{"compound": "Mg2Ir2Ga intermetallic", "space_group": "Immm", "method": "r2SCAN", "unscreened free-carrier plasma energy ħω_p [eV]": 4.42, "lowest bare plasma energy over all polarisations [eV]": 3.15, "first (lowest) plasmon energy [eV]": 17.92, "−Re(ε)/Im(ε) at a wavelength of 633 nm": 0.21, "fraction of incident sunlight absorbed by an opaque specimen [%]": 44, "VLT (10 nm film) [%]": 28}
{"compound": "HfCo2Si2", "space_group": "I4/mmm", "method": "r2SCAN", "unscreened free-carrier plasma energy ħω_p [eV]": 4.52, "lowest bare plasma energy over all polarisations [eV]": 3.77, "first (lowest) plasmon energy [eV]": 20.20, "fraction of incident sunlight absorbed by an opaque specimen [%]": 45, "VLT (10 nm film) [%]": 30, "width of the hyperbolic region [eV]": 0.00}